1. CsTlBr4 (space group P212121): r2SCAN and r2SCAN+rVV10 highest polar longitudinal frequency 210 cm-1
2. Ba4SnP4 (space group P42/nmc): r2SCAN and r2SCAN+rVV10 highest polar longitudinal frequency 327 cm-1